NH₂/NH-terminated a-Si₃N₄ (4.3 NH₂ nm⁻², 4.3 NH nm⁻²), surface N atom (bonded to H and 2 Si, and to B of the adsorbate; donating an H bond to N; 1.0 Å below the adsorbate-free surface's top heavy atom) beside intact adsorbed BCl3, surface coverage 0.86 nm⁻² / HSE06 ΔSCF on r²SCAN+rVV10 geometries (remark: its lab check passed, but had no case like this; one small patch, and a learned potential made the glass; the surface is metastable, as it has a lower form) / N 1s core-electron binding energy (CEBE) from the adsorbate-free substrate's vacuum level on a scale anchored to one measured line: 402.78 eV / nitrogen 1s core-electron binding energy shift (ΔCEBE) from the same level in the substrate: 1.70 eV
α-cristobalite SiO₂(101) surface with 4.9 single silanol groups per nm², N atom (in C12H34HfN4; bonded to H, 2 C and Hf; donating an H bond to O; N-C 1.48 Å, N-Hf 2.30 Å) of reacted Hf(NEtMe)4 (turned into C12H34HfN4 (with H2 from the slab, on O)), surface coverage 0.61 nm⁻² / r²SCAN ΔSCF on r²SCAN+rVV10 geometries (remark: its lab check passed, but had no case like this; other products may be lower) / N 1s core-electron binding energy (CEBE) from the adsorbate-free substrate's vacuum level on a scale anchored to one measured line: 405.06 eV